Calculated properties

r²SCAN+rVV10 with HSE06 band edges run on YF3(001) covered by Ni(001) finished: electron barrier = 4.21 eV